Calculated properties

We ran HSE06 on the neutral Pt vacancy (next to 3 La and 6 Sn) in LaPtSn (P31m, trigonal) (calculated in a cell of 27 atoms) and found that its density of electronic states g(E) within roughly 0.4 eV on either side of the Fermi level is 0.338 states/eV per atom.

When Sc3PdGa5 (P-62m, hexagonal) is calculated with optB88-vdW, the density of electronic states g(E) within roughly 0.4 eV on either side of the Fermi level is 0.307 states/eV per atom.

When a neutral Hf vacancy (6-fold site) in Hf3Si2 (P4/mbm) (30-atom cell) is calculated with PBEsol, the density of electronic states g(E) within roughly 0.4 eV on either side of the Fermi level is 0.649 states/eV per atom.

We ran PBEsol on TiCoNiCu (Pmmm, orthorhombic) and found that its density of electronic states g(E) within roughly 0.4 eV on either side of the Fermi level is 0.426 states/eV per atom.

When NbWMo2Te8 (P-6m2) is calculated with r2SCAN+rVV10, the density of electronic states g(E) within roughly 0.4 eV on either side of the Fermi level is 0.300 states/eV per atom.

When the neutral Ca vacancy in CaMnAsH (P4/nmm, tetragonal) (calculated in a cell of 32 atoms) is calculated with LDA, the density of electronic states g(E) within roughly 0.4 eV on either side of the Fermi level is 0.588 states/eV per atom, the spin polarization near the Fermi level is -3.03 %, the total spin moment per cell is 27.54 μ_B and the largest atomic spin magnetic moment is 3.696 μ_B.

When Ti3Zn3N (Fd-3m) is calculated with AM05, the density of electronic states g(E) within roughly 0.4 eV on either side of the Fermi level is 0.730 states/eV per atom.

When Al incorporated on the Ga sublattice in Pd5GaP (P4/mmm, tetragonal) (substitution level 1/4) is calculated with BEEF-vdW, the density of electronic states g(E) within roughly 0.4 eV on either side of the Fermi level is 0.208 states/eV per atom.

We ran HSE06 on the neutral Te self-interstitial in CaIn2SnTe4 (P2/m, monoclinic) (calculated in a cell of 32 atoms) and found that its density of electronic states g(E) within roughly 0.4 eV on either side of the Fermi level is 0.324 states/eV per atom.

We ran HSE12s on a neutral interstitial C atom in MgIn2Bi (P4/mmm, tetragonal) (calculated in a cell of 32 atoms) and found that its density of electronic states g(E) within roughly 0.4 eV on either side of the Fermi level is 0.372 states/eV per atom.

When the neutral Bi self-interstitial in Pd3Bi2S2 (I2_13, cubic) (calculated in a cell of 28 atoms) is calculated with HISS, the density of electronic states g(E) within roughly 0.4 eV on either side of the Fermi level is 0.256 states/eV per atom.

When TiCuNiAl (F-43m) is calculated with HSE06, the density of electronic states g(E) within roughly 0.4 eV on either side of the Fermi level is 0.332 states/eV per atom.

We ran PBEsol on a neutral Pt vacancy in YPtAu2 (I-4m2) (36-atom cell) and found that its density of electronic states g(E) within roughly 0.4 eV on either side of the Fermi level is 0.341 states/eV per atom.

When Zn incorporated on the Si sublattice in Ti2Si (I4/mcm, tetragonal) (substitution level 1/8) is calculated with r2SCAN, the density of electronic states g(E) within roughly 0.4 eV on either side of the Fermi level is 0.699 states/eV per atom.

When HfTi3Al2 (P-3m1, trigonal) is calculated with r2SCAN+SOC, the density of electronic states g(E) within roughly 0.4 eV on either side of the Fermi level is 0.920 states/eV per atom.

When SrZn3 (C2/m, monoclinic) is calculated with r2SCAN, the density of electronic states g(E) within roughly 0.4 eV on either side of the Fermi level is 0.451 states/eV per atom.

When BaCu2Al (C2/m, monoclinic) is calculated with TM (remark: doubtful), the density of electronic states g(E) within roughly 0.4 eV on either side of the Fermi level is 0.614 states/eV per atom.

We ran HSE06 on Ga incorporated on the Al sublattice in B20 PdAl (substitution level 1/16) and found that its density of electronic states g(E) within roughly 0.4 eV on either side of the Fermi level is 0.233 states/eV per atom.

When Pd incorporated on the Cu sublattice in NbIrCu4 (F-43m, cubic) (substitution level 1/16) is calculated with r2SCAN+rVV10, the density of electronic states g(E) within roughly 0.4 eV on either side of the Fermi level is 0.387 states/eV per atom.

When Pb incorporated on the In sublattice in damiaoite (PtIn2) (substitution level 1/16) is calculated with r2SCAN+SOC, the density of electronic states g(E) within roughly 0.4 eV on either side of the Fermi level is 0.417 states/eV per atom.

When a neutral Sc-on-Hf antisite in ScHf2B6 (P-31m, trigonal) (calculated in a cell of 27 atoms) is calculated with PBEsol (remark: doubtful), the density of electronic states g(E) within roughly 0.4 eV on either side of the Fermi level is 0.205 states/eV per atom.

We ran HSE06 on a neutral Ag-on-Ga antisite (4-fold site) in Sr2Au4AgGa3 (C222, orthorhombic) (calculated in a cell of 30 atoms) and found that its density of electronic states g(E) within roughly 0.4 eV on either side of the Fermi level is 0.344 states/eV per atom.

We ran HISS on MnPd14Ga (P4/mmm) and found that its density of electronic states g(E) within roughly 0.4 eV on either side of the Fermi level is 0.346 states/eV per atom, its spin polarization near the Fermi level is -38.57 % and its largest atomic spin magnetic moment is 4.502 μ_B.

When Ca3Pd2Ag (P4/mmm, tetragonal) is calculated with HSE06, the density of electronic states g(E) within roughly 0.4 eV on either side of the Fermi level is 0.327 states/eV per atom.

We ran HSE06 on Na substituting for Zr in ZrS (P4/nmm) (1 in 16) and found that its density of electronic states g(E) within roughly 0.4 eV on either side of the Fermi level is 0.428 states/eV per atom.

We ran r2SCAN+D3(BJ)-ATM on a neutral Cu vacancy (12-fold site) in Cu5AlP (P4/mmm) (28-atom cell) and found that its density of electronic states g(E) within roughly 0.4 eV on either side of the Fermi level is 0.317 states/eV per atom.

When a neutral Mo-on-Cr antisite in NbMoCr4 (F-43m) (24-atom cell) is calculated with r2SCAN+rVV10, the density of electronic states g(E) within roughly 0.4 eV on either side of the Fermi level is 1.167 states/eV per atom.

We ran SOGGA11 on Al substituting for Ge (10-fold site) in HfTi3Ge2Si6 (C2) (1 in 6) and found that its density of electronic states g(E) within roughly 0.4 eV on either side of the Fermi level is 0.383 states/eV per atom.

When NbW4Mo (Amm2, orthorhombic) is calculated with r2SCAN+SOC, the density of electronic states g(E) within roughly 0.4 eV on either side of the Fermi level is 0.393 states/eV per atom.

We ran PBEsol on Zn substituting for Al in Ta2WAl (P4/mmm) (1 in 8) and found that its density of electronic states g(E) within roughly 0.4 eV on either side of the Fermi level is 0.577 states/eV per atom.

We ran PBEsol on vanadium incorporated on the Ti sublattice in Ti2Ir6B (Fm-3m, cubic) (substitution level 1/8) and found that its density of electronic states g(E) within roughly 0.4 eV on either side of the Fermi level is 0.477 states/eV per atom.

When the neutral Mg vacancy in MgY4Ga3 (P4/mmm, tetragonal) (calculated in a cell of 32 atoms) is calculated with PBEsol, the density of electronic states g(E) within roughly 0.4 eV on either side of the Fermi level is 0.592 states/eV per atom.